Task: estimate the HSE result for Na₂GaAlO₄ (P3̄m1).
Answer: calculated minimum direct band gap 2.916 eV